In2SeS [Amm2] by rev-vdW-DF2 -> E − E(Pm ordering) 3.035 meV/atom